First-principles data

We ran PBEsol on HSE06 geometries on a Ga vacancy (charge -3; 3.4 Å into the GaN from the interface at the Ga face (0001) of GaN; nearest its centre are N at 2.1 Å, N at 2.2 Å and N at 2.2 Å) in a stack of GaN(0001)–Al₂O₃ interface structure (remark: atoms' shifts narrowly missed their lab check; one small model of the interface; the glass has partly ordered; includes a wider rearrangement of the stack) and found that its initial-state N 1s XPS shift produced by the defect at a single atomic site 2.1 Å from its center is -2.38 eV, its change in N 1s binding energy on introducing the defect (initial-state model, 2-atom average for the lower-valued of 2 kinds of site 2.2 Å from the defect centre) is -2.37 eV, its defect-induced ΔE_B(N 1s) (initial state, one atom 2.2 Å from the defect center, higher of 2 distinct values there) is -2.26 eV, its Ga 2p initial-state CLS induced by the defect, mean over 3 atoms at a distance of 3.1 Å from the defect centre, 3rd highest in value among 3 atom classes at that distance is -1.26 eV, its initial-state Ga 2p binding-energy shift caused by the defect, mean over 2 atoms 3.1 Å from the defect's centre, the 2nd highest in value of 3 sorts there is -1.20 eV and its defect-induced initial-state Ga 2p binding-energy shift for one atom 3.1 Å from the defect center (highest value among 3 site types at that distance) is -1.11 eV.